r2SCAN+U run on F8Mg2NiSr (Cmmm, #65) finished: nickel 3d occupation number per atom = 8.1, occupied Ni 3d band centre relative to the VBM = -1.41 eV, fluorine 2p occupation number per atom = 5.8, occupied F 2p band centre relative to the VBM = -2.38 eV